Computed values

Calculations on As₄Au₄S₃Se [P1] with r2SCAN+D3(BJ) yield a heat of formation of -0.1 eV/atom.